Calculated properties

rev-vdW-DF2 predicts that substitutional point defect Zr_B in an unsupported h-BN monolayer has a most stable charge state for EF at midgap of 0.00 e.

DFT (r2SCAN) predicts that As diffusion in bulk fcc Ir (remark: this method missed its lab check) has a total activation energy for diffusion of 2.98 eV.

RPBE ΔSCF on r²SCAN+rVV10 geometries gives a surface W atom (bonded to 2 O, H and 10 W; 1.2 Å below the adsorbate-free surface's top heavy atom; one of 2 alike) beside the adsorbed product of the step H2 → H* + H* (H2 dissociates at a bond to H) on W(110) with half a monolayer of O adsorbed at three-fold hollows in a (2×1) pattern (surface concentration Γ = 0.88 nm⁻²) (remark: its lab check passed, but had no case like this; the product may have lower forms) a W 4f7/2 core-level binding energy (CLBE, Fermi-level reference, aligned to one measured peak) of 31.77 eV and a W 4f7/2 CLS relative to the substrate component of 0.38 eV.

rev-vdW-DF2 predicts that CH3NCH2 on Al-terminated Al3Ta(110) with 8.6 O atoms per nm² preadsorbed (in-plane cell area 1.4 nm²) (remark: this method missed its lab check on clean surfaces; the surface itself rearranges; the layer has a lower arrangement that the search missed; the search may have missed a lower arrangement of the layer) has an adsorption energy E_ads (negative = bound) of -2.06 eV.

r²SCAN+rVV10 predicts that one H2 molecule in ZnSnO3 in non-crystalline form (lowest-energy site in one cell, centered 2.29 Å from the nearest atom of the pristine glass, shortest contact H–O 2.16 Å) (remark: not checked against measurements; a learned potential made the glass; for the intact gas, which may also react with the glass; a lower site may be missing) has a gas insertion energy E_ins (w.r.t. the free gas, negative for binding) of 0.36 eV and a ZPE term in the dissolution energy of 0.15 eV.

r²SCAN on HSE06 geometries gives a N–Cl defect pair (N_O–Cl_O) in monoclinic zirconia (charge -1, spin 1/2, on the O site with 4 Zr at a mean 2.21 Å and the O site with 3 Zr at a mean 2.09 Å, about C1 symmetry, nucleus: Zr with 6 O at 2.10 to 2.28 Å and 1 Cl at 2.42 Å, with the most spin) (remark: hardly checked against measurements for such a metal; the orbital term is left out, and may be large; the isotropic part lacks core polarization; in a test radical the isotropic part was over 25% off the all-electron value) a ⁹¹Zr anisotropic hyperfine coupling constant b (A∥ = a + 2b) of -8.22 MHz.

r²SCAN+rVV10 gives the etch step NF3(g) → 3 F (each on 3 Nb) + N (on 3 Nb) (NF3 breaking its N-F bond) on pristine Nb(110) surface (surface area of 1.23 nm² per cell) (remark: not checked against measurements; no saddle was found) an activation energy from the initial state of 0.00 eV.

CCSD(T)//ωB97X-D3(BJ) gives gaseous CoI(CO)3 (name: tricarbonyliodocobalt) (remark: not checked against measurements; a ground state's spin is unsure; spin-contaminated; probably a little low, as the bonds to iodine come out too short) a VEA of 1.60 eV.

HISS gives an O-vacancy defect near the Hf0.5Zr0.5O2(100) (orthorhombic)/Al2O3 (amorphous) interface (5.1 Å into the amorphous Al2O3 from interface 1, total charge +1, reaction: H in the O vacancy → the vacancy + H on a nearby anion) (remark: one path at one site in one model; an end point may not be fully relaxed; not checked against measurements) a ΔE‡ (forward) of 3.36 eV, an activation energy for the reverse reaction, Ea,r of 0.29 eV and a reaction energy ΔEr (EFS − EIS) of 3.07 eV.

PBEsol ΔSCF on r²SCAN+rVV10 geometries predicts that a C atom (in C2H7Si; bonded to 3 H and Si; one of 2 alike) of reacted SiHMe3 (split into C2H7Si (on N) and CH3 (on Ga)) on clean GaN(10-10) surface (surface concentration Γ = 1.01 nm⁻²) (remark: its lab check passed, but had no case like this; other products may be lower) has a C 1s core-level binding energy (CLBE, from the surface's pre-adsorption vacuum level, aligned to one measured peak) of 289.33 eV.

rev-vdW-DF2//r²SCAN+rVV10 predicts that SiMe3(NMe2) adsorbed on AlN(10-10), with one NH2 on each top Al and one H on each top N (non-dissociative adsorption, θ = 1.08 nm⁻²) (remark: not checked against measurements) has an adsorption energy (negative if bound) of -0.51 eV.

rev-vdW-DF2 gives Rh(acac)3* + O* → Rh(acac)2* + CH3C(O)2CHC(CH3)O* on Rh(100) (acac: acetylacetonate) (remark: this method missed its lab check; the path may rise further; only an estimate, as no saddle converged) a barrier height from the separately adsorbed reactants of 0.89 eV.

HSE06-D3(BJ)//r²SCAN+rVV10 gives the reaction SiH3* → SiH2* + H* (decomposition of an adsorbed fragment; the group's H moves to a surface In atom that is two bonds from its site, and its Si atom bonds to a surface As atom that is bonded to its site) at two bonded surface atoms (In-SiH3 and As-H) on otherwise clean InAs(110) surface (A = 1.57 nm² per surface cell) (remark: r2SCAN+rVV10 missed its lab check on barriers) an Ea of 1.59 eV and a backward reaction barrier of 0.70 eV.

r²SCAN+rVV10 predicts that the band of the Si-H stretch of SiH bonded to two Ge and Si (one mode per cell) at the reacting site after the step AsH3(g) → AsH2* + H* (at the two atoms of one dimer (bare Si and bare Si)) on clean Si0.25Ge0.75(001)-2×1 (2.5 nm² cell) (remark: the product may have lower forms) has an average interatomic distance in the bonds that stretch of 1.492 Å and a Cartesian force constant of the bonded pair projected onto the bond axis of 16.3 eV/Å².

HSE06 on r²SCAN geometries gives an O atom (bonded to 3 In and 1 Ga; 3.20 Å from the defect) at an O vacancy holding one H (charge -1; as H on metal; the missing O was bonded to 2 In and 1 Ga; nearest metals Ga at 1.9 Å, In at 2.3 Å, In at 2.5 Å, In at 3.6 Å and Ga at 3.7 Å) in amorphous oxide of In and Ga in the atomic ratio 1:1 (remark: such values missed their lab check; a learned potential made the glass; it may ionize in a larger cell; metals trap two of the electrons, and in HSE06 such forms are almost never as stable as charge +1) a ¹⁷O C_Q of 1.48 MHz.

ωB97M-V/C-PCM//B3LYP-D4 gives the aqueous cleavage of the Si-O bond of Si(OH)3-OC(O)CH3 (a cluster model of deposited SiO2) by water (in neat water with 3 additional explicit waters, associative route) (remark: this method missed its lab check) a G_rel of the reactant complex (RC) at 25 °C, with the infinitely separated reactants set to zero of 7.1 kJ mol⁻¹, a ΔG‡(TS1) vs. separated reactants (Si–O formation, 25 °C) of 39.4 kJ mol⁻¹, a Gibbs energy of the addition intermediate at 25 °C measured from the isolated reactants of 30.6 kJ mol⁻¹ and a ΔG of the product complex vs. separated reactants (25 °C) of -5.2 kJ mol⁻¹.